Simulation summary

We ran DFT (r2SCAN) on Zr2N2Se in P-3m1 and found that its ΔE_f is -1.89 eV atom⁻¹.
We ran DFT (LDA) on TiIr4Al3 in I4/mmm (remark: doubtful: it includes the strain energy of another functional's geometry) and found that its ΔE_f is -1.02 eV atom⁻¹.
When half-Heusler ZrIrAs in F-43m is calculated with DFT (PBEsol), the ΔE_f is -0.93 eV atom⁻¹.
When HfPdGe2 in P4/mmm is calculated with DFT (PBEsol), the ΔE_f is -0.52 eV atom⁻¹.
We ran DFT (r2SCAN) on B2PBi in R3m and found that its ΔE_f is 0.40 eV atom⁻¹.
When Y2Pt3RhAl2 in P3m1 is calculated with PET-OMat-S (machine-learned potential), the ΔE_f is -1.10 eV atom⁻¹.
When Bi2As2STe5 in R3m is calculated with DFT (LDA) (remark: doubtful: it includes the strain energy of another functional's geometry), the ΔE_f is -0.11 eV atom⁻¹.
We ran DFT (PBEsol) on ScAu5 in F-43m and found that its ΔE_f is -0.29 eV atom⁻¹.
When CsScCdI6 in P312 is calculated with r2SCAN+SOC, the ΔE_f is -1.42 eV atom⁻¹.
When BaCdBO3F in P-6 is calculated with DFT (PBEsol), the ΔE_f is -2.49 eV atom⁻¹.
When TiHf3Mo2C3 in P3m1 is calculated with MACE-MPA-0 (machine-learned potential), the ΔE_f is -0.50 eV atom⁻¹.
When Mg2Sc6CO in Fm-3m is calculated with DFT (PBEsol), the ΔE_f is -0.84 eV atom⁻¹.
We ran DFT (r2SCAN) on Sc3In2GaN6 in P2/m and found that its ΔE_f is -1.05 eV atom⁻¹.
We ran optB88-vdW on ZrWS3Te in P3m1 and found that its ΔE_f is -0.95 eV atom⁻¹.
We ran DFT (LDA) on C2INO in P-1 and found that its ΔE_f is 0.05 eV atom⁻¹.
We ran MACE-MPA-0 (machine-learned potential) on La3In2Ga in P-3m1 and found that its ΔE_f is -0.53 eV atom⁻¹.
When BaGaSi in Pmmm is calculated with r2SCAN+SOC, the ΔE_f is -0.56 eV atom⁻¹.
We ran optB88-vdW on BaAl2PtAu in I4mm and found that its ΔE_f is -0.87 eV atom⁻¹.
We ran DFT (PBEsol) on CaMg3Te4 in Pm-3m and found that its ΔE_f is -0.99 eV atom⁻¹.
We ran RPA@r2SCAN on PtCd2 in Fm-3m and found that its ΔE_f is -0.23 eV atom⁻¹.
When Ti3V3MoW2Co3 in Imm2 is calculated with SevenNet-0 (machine-learned potential), the ΔE_f is -0.20 eV atom⁻¹.
When SrBe2As2 in I4/mmm is calculated with DFT (PBEsol), the ΔE_f is -0.62 eV atom⁻¹.
When TiNb2Pt in Ama2 is calculated with optB88-vdW, the ΔE_f is -0.54 eV atom⁻¹.
We ran DFT (PBEsol) on BeZnS2 in Pmn21 and found that its ΔE_f is -0.94 eV atom⁻¹.